Simulation summary

Al_Hf–V_O pair at the 180° (100) DW in polar o-phase HfO2 (Pca2_1), with the tetragonal pattern reversed and the polar layers in register, charge +1, defect at (0, 0, 0) and (0.25, -0.25, -0.25) of the non-polar parent's cell, 3-fold O site, one defect per 51 Å² of wall
functional: PBEsol on r2SCAN+rVV10 geometries
remark: not checked against measurements; the defect partly reverses its neighbours; the defect changes its form as the wall passes; uncorrected for its images' field, which can attract the wall
magnitude of ΔE between the domains on either side of the wall: 0.617 eV

Y_Zr–V_O pair at the 180° (010) DW in polar o-phase ZrO2 (Pca2_1), opposite sign of tetragonal distortion in the two domains, no polar-layer offset, local Pbca structure, defect of charge +1 at fractional coordinates (0, 0, 0) and (-0.25, -0.25, 0.25) of the paraelectric parent, 3-coordinated oxygen site, wall area 54 Å² per defect
functional: LDA on r2SCAN+rVV10 geometries
remark: not checked against measurements; uncorrected for its images' field, which can attract the wall; the defect changes its form as the wall passes
magnitude of ΔE between the domains on either side of the wall: 0.000 eV